Simulation summary

When an O atom (bonded to 2 Ga and 1 Zn at 1.88 to 1.97 Å) in InGaZnO4 in a low-density amorphous state at 4.75 g/cm³ (defect-free, quenched sample 4) is calculated with LAK on r2SCAN geometries (remark: such values missed their lab check; a learned potential made the glass), the electric quadrupole coupling constant C_Q of the O-17 nucleus is 3.93 MHz.